First-principles data

Formula; System; Functional; Distance from the H atom to its nearest neighbour, Ge (charge +1) [Å]; Distance from the H atom to its nearest neighbour, Ge (charge -1) [Å]
α-germanium(II) selenide; H(i); r²SCAN+rVV10; 1.52; 1.76